| Formula | Case | Method | Remark | Energy of the initial state relative to the neutral dangling bond alone, H2 in the gas and a hole at the valence edge of Al0.25Ga0.75N [eV] |
|---|---|---|---|---|
| N dangling bond (backed by three Ga) near the interface of SiO2 on the polar faces of Al0.25Ga0.75N | 0.9 Å into the Al0.25Ga0.75N from interface 2, the N face, (000-1), of Al0.25Ga0.75N against SiO2, total charge +1, reaction: N-H + H on an anion → bare N + H2 | DFT-HSE06 | one path at one site in one model; not checked against measurements | -5.86 |
| N dangling bond (backed by two Al and one Ga) near the interface of Si3N4 on the polar faces of Al0.25Ga0.75N | 0.8 Å into the Al0.25Ga0.75N from interface 2, the N face, (000-1), of Al0.25Ga0.75N against Si3N4, total charge +1, reaction: N-H + H on an anion → bare N + H2 | DFT-r2SCAN | one path at one site in one model; not checked against measurements | -5.19 |